Computed values

With GGA-PBE, we obtain for Cd3Zn3Se3Te2S (space group Cm) (remark: doubtful: it includes the strain energy of another functional's geometry) a CdZnSeTe–CdZnSeS mixing energy (R3m endmembers as reference) of -2.443 meV per atom.